{"compound": "cubic SrCa3Cu", "space_group": "Pm-3m", "method": "DFT (r2SCAN)", "intrinsic resistivity at 300 K [uOhm cm]": 20.1}
{"compound": "monoclinic SrH2CaO2BrCl", "space_group": "Cm", "system": "fixed SrH2PbO2BrCl cell", "method": "rMGGAC", "computed lowest direct bandgap [eV]": 5.790}
{"compound": "ZrTiGe2Si2", "space_group": "C2/m", "method": "DFT-PBEsol", "longitudinal sound speed in the polycrystalline material [km/s]": 6.317, "speed of sound (shear waves, polycrystal) [km/s]": 3.721, "elastic Debye temperature θD [K]": 487.8}
{"compound": "cubic Ba2HfZrO6", "space_group": "Fm-3m", "method": "DFT (r2SCAN)", "remark": "without LO-TO splitting", "ω_max(Γ) [cm^-1]": 814}
{"compound": "hexagonal RbKNaP", "space_group": "P6_3mc", "method": "SOGGA11", "remark": "doubtful: it relaxed to a cell whose proportions differ from the given one's by over 8%", "formation energy [eV/atom]": -0.15}
{"compound": "rhombohedral In3GaP3As", "space_group": "R3m", "method": "HSEsol", "computed E_gap [eV]": 0.89}
{"compound": "orthorhombic Mo3Co", "space_group": "Cmmm", "method": "r2SCAN+rVV10", "formation energy [eV/atom]": 0.15}
{"compound": "tetragonal Sc6Cu4AlIn", "space_group": "I4/mmm", "method": "PET-OMat-S (machine-learned potential)", "formation energy [eV/atom]": -0.33}
{"compound": "monoclinic TlZnInI2Br4", "space_group": "C2", "method": "DD-PBE0+SOC", "computed E_gap [eV]": 3.39}
{"compound": "KGaSnS4", "space_group": "I-4", "method": "DFT-PBEsol", "volume [Å^3/atom]": 27.8}
{"compound": "trigonal In3BN3P", "space_group": "P3m1", "method": "PET-OMAD-S (machine-learned potential)", "volume [Å^3/atom]": 14.7}
{"compound": "Ta2NbSi6", "space_group": "C222", "method": "MS-B86bl", "formation energy [eV/atom]": -0.47}
{"compound": "orthorhombic Al4CO4", "space_group": "Cmc2_1", "system": "+1.5% axial strain in the [001] direction", "method": "hybrid DFT (HSE06)", "lowest ω_opt(Γ) (< 0 if imaginary) [cm^-1]": 159.4}
{"compound": "tetragonal Sc2CuAl", "space_group": "P4/mmm", "method": "PET-OMat-S (machine-learned potential)", "remark": "without LO-TO splitting", "ω_max(Γ) [cm^-1]": 274}
{"compound": "Sr2Zn2Al", "space_group": "Immm", "method": "hybrid DFT (HSE06)", "remark": "without LO-TO splitting", "ω_max(Γ) [cm^-1]": 267}
{"compound": "monoclinic Mo2PtS6", "space_group": "C2/m", "method": "r2SCAN+rVV10", "volume [Å^3/atom]": 18.6}